Formula & Case & Theory & Remark & Isotropic hyperfine interaction with the oxygen-17 nucleus [MHz] & Anisotropic part b of the ¹⁷O hyperfine interaction (A∥ = a$_{iso}$ + 2b) [MHz] & ¹⁷O quadrupolar coupling constant C$_Q$ [MHz] & Electric field gradient asymmetry parameter & Local spin population from Voronoi analysis [electrons] & Site-projected net spin of s character (PAW sphere) [electrons] \\
\hline
monoclinic hafnium(IV) oxide & lanthanum–lanthanum defect pair ($\mathrm{La_{Hf}}$–$\mathrm{La_{Hf}}$), charge -1, spin 1/2, about C1 symmetry, nucleus: O with 3 Hf at 2.05 to 2.17 Å, 2.8 Å from the atom with the most spin & hybrid DFT (HSE06) & this charge is never the stable one & -6.88 & -5.63 & 1.40 & 0.67 & 0.031 & 0.001 \\